formula  symmetry  system  method  bulk modulus [GPa]  lab value
GaAl2N3  #156  -  DFT-PBEsol  198  -
ZrSn3S8  #164  -  rVV10  37  -
Cs4F2ICl  #128  -  SevenNet-l3i5 (machine-learned potential)  11  -
fcc Pd  -  -  WC  213  bulk modulus 180.8 GPa (300 K)
In2Ga2P3Sb  #6  -  PET-MAD-S 1.6 (machine-learned potential)  61  -
Bi2Sb2SeTe5  #6  -  PET-MAD-S 1.6 (machine-learned potential)  22  -
NbMo2  #139  -  DFT-PBE  230  -
ordered Ti0.5Zr0.5C  #123  -  DFT-PBE  229  -
Nb6WC2As5  #156  -  PET-OMAD-S (machine-learned potential)  194  -
ordered Sc0.5Al0.5N  #166  -  MACE-MPA-0 (machine-learned potential)  215  -
γ-TiAl  P4/mmm  -  DFT-PBE  114  TiAl (γ, P4/mmm): bulk modulus 111 GPa
ordered VW0.5Mo0.5  #225  -  PET-OMat-S (machine-learned potential)  228  -
HfPtS4  #156  lattice fixed to that of HfSnS4  rev-vdW-DF2  24  -
ZnSiN2  #160  -  DFT-PBEsol  185  -
NaBiPI  #160  -  PET-OMat-S (machine-learned potential)  29  -
HfSSe  #156  -  PBE+D3(BJ)  38  -
MoTaSi2  R-3m  -  DFT-PBE  167  -
Ta4WN5  P-6m2  -  PET-OMat-S (machine-learned potential)  343  -
Fe4Pd  #69  -  MACE-MPA-0 (machine-learned potential)  183  -
NaLiAl2O4  C2/m  -  SevenNet-l3i5+D3(BJ) (machine-learned potential)  146  -
AsGaB2N4  #6  -  MACE-MPA-0 (machine-learned potential)  181  -
ScPS2Te2  #5  -  PET-OMAD-S+D3(BJ) (machine-learned potential)  28  -
Mn2CoO3  #164  -  SevenNet-l3i5 (machine-learned potential)  140  -
Nb7Cu6  #166  -  SevenNet-0 (machine-learned potential)  169  -
Ga5AlP4As2  #8  -  GFN1-xTB (tight binding)  65  -
ordered PbS0.25Se0.75  #47  -  PET-MAD-S 1.6 (machine-learned potential)  49  -
NbW2MoS8  #156  -  GFN1-xTB (tight binding)  58  -
ScZrTaV  #25  -  DFT-PBEsol  117  -
CrFeO3  #161  -  SevenNet-0 (machine-learned potential)  151  -
ordered AlAs0.5Sb0.5  #115  -  PET-MAD-S 1.6 (machine-learned potential)  58  -
Ti3Al3C5  #194  -  SevenNet-0 (machine-learned potential)  199  -
Si3N2P2  #6  -  MACE-MPA-0 (machine-learned potential)  62  -